Calculated properties

the W(C6H6)2/H2O thermal ALD process for W on W(110) (doses: 10 Pa for 2 s then 100 Pa for 10 s, with 5 s purges) was studied in a mean-field microkinetic model on r2SCAN+rVV10//rev-vdW-DF2 (worse than guessing on published processes) (remark: this model missed its lab check; the model has no sink for the precursor's carbon, so any that stays limits growth; saturation is unsure, as dense layers rebuild the surface; no growth of W, with solid W17O47 favoured; that may be false, as this functional puts deposition too far uphill), where its net W growth per cycle (300 °C) equals 0.00 atoms/nm².